Computed values

When IrCo in R-3m (-2.4% biaxial strain in the (0001) plane) is calculated with WC, the total magnetic moment per atom is 0.00 μ_B/atom. When K3CrF6 in Fm-3m is calculated with r²SCAN, the total magnetic moment per atom is 0.30 μ_B/atom. When VPt3S8 in P2/m is calculated with PBE, the total magnetic moment per atom is 0.10 μ_B/atom. We ran RPBE+U on Cs2MoHgF6 in Fm-3m and found that its total magnetic moment per atom is 0.20 μ_B/atom.